Computed values

1. loss of one H atom from adsorbed CH$_{2}$NH to the surface, forming CHNH* and H*, on Si-terminated NbSi$_{2}$(10$\bar{1}$2): harmonic transition-state theory on rev-vdW-DF2 (remark: this method missed its lab check on barriers) 200 °C forward rate constant, log10(k/s⁻¹) 7.6, 300 °C forward rate constant, log10(k/s⁻¹) 8.5, 400 °C forward rate constant, log10(k/s⁻¹) 9.2, log10 of the backward rate constant in site⁻¹ s⁻¹ at 300 °C and unit coverages 7.1, log10 of the reaction probability per incident gas molecule at 300 °C 0.0
2. alpha-As$_{2}$Te$_{3}$, O atom occupying a Te lattice site, at the 4i position with 3 As nearest neighbours at 2.82 Å on average: r2SCAN+rVV10 with HSE06 band edges (remark: a lower state may be missing; a charge may not be stable; a further charge may be stable; this method missed its lab check) highest stable defect charge state 0.00 e, lowest value of q among the stable charge states -2 e
3. a-InGaZnO (In:Ga:Zn = 1:2:1) with one O atom replaced by F, for E$_{F}$ at the conduction band minimum and ½F$_{2}$ and ½O$_{2}$ reservoirs, at the oxygen site formerly bound to gallium at 1.82 and 1.90 Å and indium at 2.20 Å: HISS (remark: a learned potential made the glass; not checked against measurements; one site in one model; the ion has left its site, so it's more like an interstitial near a neutral vacancy) E^f (q = -1) 0.42 eV
4. full-Heusler Ni$_{2}$NbSn, r2SCAN-optimized geometry: LAK (remark: the lattice has imaginary phonons at 295 K in one or more functionals) ballistic conductance per unit area across the (001) plane 0.599 ×10¹⁵ S/m², ballistic conductance per unit area across the (110) plane 0.604 ×10¹⁵ S/m², ballistic conductance per unit area across the (111) plane 0.634 ×10¹⁵ S/m²
5. Ga/Y co-substituted wurtzite AlN with cation-site fractions of 8.33% Ga and 8.33% Y, 0 GPa, Al$_{40}$Ga$_{4}$Y$_{4}$N$_{48}$ quasirandom supercell, single configuration: r2SCAN+rVV10 volume per cation 21.95 Å^3, ratio of lattice constants c/a 1.595, ⟨u⟩ 0.3829
6. surface reaction MoCl$_{4}$* + SiI$_{3}$* ⟶ MoCl$_{3}$* + SiClI$_{3}$* on the Si-terminated tetragonal MoSi$_{2}$(112) slab: RPBE//rev-vdW-DF2 (remark: the surface itself rearranges; further bonds break past the saddle) activation energy relative to the separately adsorbed reactants 0.65 eV
7. reactant adduct in the vapor-phase protolysis step TiCl$_{4}$ + HCOOH → Ti(HCOO)Cl$_{3}$ + HCl, spin multiplicity 1: PBE0-D3(BJ)//ωB97X-D3(BJ) (remark: not checked against measurements) H(298 K) − ΣH(free reactants, 298 K) -37.1 kJ/mol
8. quartz (SiO$_{2}$) (#154), diffusion of interstitial Ca, path: the lowest for long-range travel along one line, charge +2: HSE06 (remark: not checked against measurements) E$_{mig}$ 0.16 eV, migration volume (positive if pressure raises the barrier) 0.0 Å^3, strain derivative of the migration barrier for biaxial strain in the (001) plane (tensile positive) -12 meV/%, min. dE_m/dε over orientations (uniaxial stress ∥ [100], tensile ε > 0) -38 meV/%, (∂E$_{m}$/∂ε)_max over orientations, uniaxial stress along [100], tension positive 11 meV/%